Task: estimate the RPBE//r2SCAN+rVV10 result for the reaction In(CH3)2* → InCH3* + CH3* (decomposition of an adsorbed fragment; the group's CH3 moves to a surface Si atom that is three or more bonds from its site, and its In atom bonds to a surface Si atom that is two bonds from its site) at the two atoms of one dimer (Si-In(CH3)2 and Si-CH3) on otherwise clean Si(001)-2×1 (2.36 nm² cell) (remark: r2SCAN+rVV10 missed its lab check on barriers; the path was followed in a higher electronic state; the surface rearranged as it relaxed).
Answer: activation barrier 0.24 eV and reverse barrier 1.50 eV

Task: estimate the r²SCAN result for an In atom (bonded to 6 O; 3.58 Å from the defect) at interstitial H (charge -1; as a hydroxyl; nearest metals In at 2.6 Å, Ga at 2.8 Å, Ga at 2.8 Å, In at 2.9 Å and Ga at 3.0 Å) in amorphous In-Ga oxide (In:Ga = 3:1) (remark: such values missed their lab check, which had only other elements; a learned potential made the glass; it may ionize in a larger cell; metals trap two of the electrons, and in HSE06 such forms are almost never as stable as charge +1).
Answer: quadrupole coupling C_Q of ¹¹⁵In -273 MHz and field-gradient asymmetry η 0.47

Task: estimate the r2SCAN+rVV10 result for the reaction Hthd → thd* + H* (by O-H scission, with the H going to the surface's N; Hthd = 2,2,6,6-tetramethyl-3,5-heptanedione (enol)) on bare (100) face of TiN (A = 1.78 nm² per cell) (remark: a structure isn't fully relaxed).
Answer: Bader charge of the reacting Ti atom at the transition state 1.95 e, Bader charge of the reacting N atom at the transition state -1.78 e and Bader charge of the reacting H atom at the transition state 0.58 e

Q: What does B2GP-PLYP-D3(BJ)//ωB97X-D3(BJ) give for gaseous Mn(CO)⁻ (quintet, anion of: carbonylmanganese)?
A: The electronic energy of the septet relative to the quintet is 0.19 eV.

Q: What does optB88-vdW//rev-vdW-DF2 give for the elementary step CH2CC* + * → CHCC* + H* on CoSi2(111) with Si termination (remark: the same calculation in rev-vdW-DF2 missed its lab check)?
A: The activation barrier from the adsorbed reactant is 1.16 eV.

Task: estimate the r2SCAN+rVV10 result for the etch step (*O)3Si(OH) + H3PO4(g) → (*O)2Si(OH)(OPO(OH)2) + *OH (H3PO4 breaking the Si-O back bond) on noncrystalline SiO2 surface with 4.1 OH per 100 Å² (Si site, reactant r(Si-O) = 1.59, 1.62, 1.64, 1.65 Å, rupture of the 1.65 Å bond, A_cell = 1.45 nm²) (remark: one patch of a glass that a learned potential made; one site of one small amorphous model; the surface is metastable, as it has a lower form).
Answer: Si-O distance at the transition state (a bond that the reaction forms) 1.69 Å, O-H distance at the transition state (a bond that the reaction forms) 1.03 Å, O-H distance at the transition state (a bond that the reaction breaks) 1.48 Å and Si-O distance at the transition state (a bond that the reaction breaks) 2.27 Å

Q: What does HISS give for Ir replacing Ga in GaN (μ_tot(q = +1) = 1 μB, μ_tot(q = 0) = 2 μB)?
A: The mass-weighted displacement ΔQ between the charge states (+1/0) is 1.61 amu^½ Å and the largest displacement of an atom between the charge states (+1/0) is 0.15 Å.

Q: What does ωB97M-V/C-PCM//B3LYP-D4 give for aqueous Si–N hydrolysis of the Si(NH2)2F-NHSiH3 cluster model of SiN_x with water as the attacking species (1 further explicit water, in pure water, associative path) (remark: this method missed its lab check; in ωB97M-V/SMD it lies below a neighboring minimum, so is no barrier from that side)?
A: The Gibbs energy of the second transition state relative to the separated reactants (H transfer, 25 °C) is 49.1 kJ/mol and the Gibbs energy of the third transition state relative to the separated reactants (H transfer, 25 °C) is 52.4 kJ/mol.

Q: What does RPBE give for a single Ru adatom at a close-packed step of Rh(100) (remark: functionals disagree on its spin)?
A: The energy at the step's foot relative to the terrace is -0.327 eV.

Task: estimate the harmonic transition-state theory on optB88-vdW//rev-vdW-DF2 result for the reaction BCl2* → BCl* + Cl* on Cu(111) (remark: the same calculation in rev-vdW-DF2 missed its lab check on barriers).
Answer: log10 of the forward rate constant in s⁻¹ (200 °C) 9.8, log10 of the forward rate constant in s⁻¹ (300 °C) 10.3, log10 of the forward rate constant in s⁻¹ (400 °C) 10.6 and log10 of the backward rate constant in s⁻¹ (300 °C, per site at unit coverages) 7.4

Q: What does rev-vdW-DF2 on r2SCAN+rVV10 geometries give for one Ir atom on free-standing monolayer 1H-WSe2 with a vacancy of one W and all its six Se neighbours (remark: the same calculation in r2SCAN+rVV10 missed its lab check; the empty opening is metastable)?
A: The binding energy (at its deepest site, against the free atom, positive if bound) is 8.38 eV and the energy relative to an adatom on the pristine sheet (at its deepest site) is -5.55 eV.

Q: What does transition-state theory on r2SCAN+rVV10 give for the reaction H* + H* → H2(g) (recombinative desorption) at the two atoms of one dimer (Ge-H and Ge-H) on otherwise clean Ge(001)-2×1, strained by −3.0% in its plane (2.41 nm² cell) (remark: this method missed its lab check on barriers; a higher saddle may lie on the way; other bonds change too; the surface rearranged as it relaxed)?
A: The log10 of the rate constant of crossing the barrier in s⁻¹ (300 °C) is -3.1, the log10 of the rate constant of crossing the barrier in s⁻¹ (400 °C) is -0.6 and the log10 of the rate constant of crossing the barrier in s⁻¹ (500 °C) is 1.3.

Q: What does BEEF-vdW on rescaled rev-vdW-DF2 geometries give for the Si_Mo defect 4.6 Å below the Mo(100) surface (remark: the same calculation in rev-vdW-DF2 missed its lab check on pure metals)?
A: The substitution energy (Si taken from solid Si, Mo returned to solid Mo) is -0.09 eV.

Task: estimate the r2SCAN+rVV10 result for the reaction Al-O + NH3 → Al-NH2 + H-O of one molecule with one Al-O bond in amorphous HfAl2O5 (at one 1.85 Å bond picked as typical, with the attacked Al bonded to 5 O, and the leaving O to 3 Al at angles of 100° and 131° to the bond, with the molecule beside it, before it reacts) (remark: a learned potential made the glass; other bonds change too).
Answer: Bader charge of the attacked Al 2.50 e, Bader charge of the leaving O -1.65 e, Bader charge of the molecule's N -1.45 e and Bader charge of the transferred H 0.47 e

Task: estimate the LC-ωPBE-D3(BJ)/SMD//B3LYP-D4 with no outer waters result for the aqueous conversion of [LaCl2(H2O)7]⁺ (capped square antiprismatic, singlet) to [LaCl2(H2O)5]⁺ (capped trigonal prismatic, singlet) (balanced by liquid water) (remark: not checked against measurements).
Answer: standard Gibbs energy change at 25 °C -3.1 kJ/mol

Q: What does r²SCAN give for B on Al's site in MgAl2O4 spinel (space group Fd-3m) (remark: this charge state isn't settled)?
A: The local moment on the B atom (charge +3, in its PAW sphere) is -0.01 μB.